Computed values

GaAl2As3 in Cc, monoclinic, neutral missing Ga atom (VGa) / r2SCAN / change of the net moment by a vacancy: 2.99 μB
LiPt7 in Fm-3m, cubic, neutral missing Pt atom (VPt) / PBEsol / change of the net moment by a vacancy: 0.00 μB
HgCd2Se3 in Cc, monoclinic, neutral missing Se atom (VSe) / r²SCAN+rVV10 / change of the net moment by a vacancy: 0.00 μB
SrGeO3 in P-1, triclinic, neutral missing O atom (VO) / r2SCAN / change of the net moment by a vacancy: 0.00 μB
Y3GaO6 in Cmc21, orthorhombic, neutral missing O atom (VO) / HSE06 / change of the net moment by a vacancy: 0.00 μB
Hf3TiO8 in P-1, neutral Ti vacancy / r2SCAN / change of the net moment by a vacancy: 0.00 μB
Ba3InN in C2/m, monoclinic, neutral missing N atom (VN) / r2SCAN / change of the net moment by a vacancy: 0.55 μB
ZrTa2N in P4/nmm, neutral N vacancy / r2SCAN / change of the net moment by a vacancy: 0.00 μB